Calculated properties

YIr2Al9 (I41/amd)
functional: r2SCAN
real part of the dielectric constant at a wavelength of 633 nm: 2.3
ε″(633 nm): 29

ZrIrIn (P-62m)
functional: r2SCAN
mean Zr Bader volume: 14.0 Å³
mean Ir Bader volume: 24.4 Å³
mean In Bader volume: 18.2 Å³

USe2Br (Cmcm)
functional: r2SCAN+rVV10
electric field gradient (EFG) V_zz at selenium nuclei: 10.0 ×10²¹ V/m²
EFG asymmetry parameter η at the Se site: 0.02
electric field gradient (EFG) V_zz at bromine nuclei: -13.0 ×10²¹ V/m²
EFG asymmetry parameter η at the Br site: 0.04
magnitude of C_Q(Br): 96.7 MHz
highest NQR transition frequency for Br: 48.4 MHz

La5Ir2Ge (I4/mcm)
functional: r2SCAN
Fermi-level DOS projected onto La 5d orbitals (per eV per La atom): 0.87
Fermi-level DOS projected onto La 4f orbitals (per eV per La atom): 0.093
Fermi-level DOS projected onto Ir 5d orbitals (per eV per Ir atom): 0.27
Fermi-level DOS projected onto Ge 4s orbitals (per eV per Ge atom): 0.033
Fermi-level DOS projected onto Ge 4p orbitals (per eV per Ge atom): 0.25

Ga2ZnAu8 (P-1)
functional: r2SCAN
ρ × λ (worst axis): 17.2 ×10⁻¹⁶ Ω m²

Tm2SmK3S6 (C2/m)
functional: r2SCAN+rVV10 shifted to the HSE06 gap
long-wavelength limit of the optical refractive index n_∞: 2.16
high-frequency relative permittivity: 4.65
RI at 589 nm: 2.25
birefringence in the long-wavelength limit: 0.103
Δn(589 nm): 0.130
Abbe number: 16

Ga3Ni2Sr2 (C2/m)
functional: r2SCAN
magnitude of C_Q(Ni): 10.0 MHz
highest NQR transition frequency for Ni: 5.68 MHz

Ga2AgMgCa (I-4m2)
functional: r2SCAN
ε_2 at 0.5 eV excluding the intraband (Drude) term: 47
ε_2 at 0.75 eV excluding the intraband (Drude) term: 28
ε_2 at 1 eV excluding the intraband (Drude) term: 18
ε_2 at 1.25 eV excluding the intraband (Drude) term: 11
ε_2 at 1.5 eV excluding the intraband (Drude) term: 10
ε_2 at 2 eV excluding the intraband (Drude) term: 14